{"formula": "h-BN", "sg": "P6_3/mmc", "case": "Al at the B position complexed with C at the B position, at the measured lattice, charge 0, spin 1/2, about C1 symmetry, nucleus: N with 1 C at 1.43 Å and 2 B at 1.45 to 1.49 Å, 1.43 Å from the atom with the most spin", "xc": "PBEsol on HSE06 geometries", "¹⁴N Fermi contact hyperfine constant [MHz]": -3.25, "¹⁴N anisotropic hyperfine constant b (A∥ = a + 2b) [MHz]": 0.93, "¹⁴N quadrupole coupling constant e²qQ/h [MHz]": 2.28, "net unpaired spin inside the atomic Voronoi polyhedron [electrons]": 0.025}
{"formula": "wurtzite GaN", "sg": "P63mc", "case": "In on Ga's site next to Li on Ga's site, charge -1, spin 1/2, about Cs symmetry, nucleus: N with 3 Ga at 1.94 Å and 1 Li at 2.36 Å, with the most spin", "xc": "r2SCAN on HSE06 geometries", "remark": "in a test radical the isotropic part was over 25% off the all-electron value", "¹⁴N Fermi contact hyperfine constant [MHz]": 49.0, "¹⁴N anisotropic hyperfine constant b (A∥ = a + 2b) [MHz]": 32.8}
{"formula": "wurtzite AlN", "case": "Ca at the Al position complexed with H at an interstitial site, charge +1, spin 1/2, about C1 symmetry, nucleus: N with 3 Al at 1.90 to 1.94 Å and 1 Ca at 2.24 Å, with the most spin", "xc": "r2SCAN on HSE06 geometries", "remark": "in a test radical the isotropic part was over 25% off the all-electron value", "¹⁴N Fermi contact hyperfine constant [MHz]": 42.1, "¹⁴N anisotropic hyperfine constant b (A∥ = a + 2b) [MHz]": 33.7}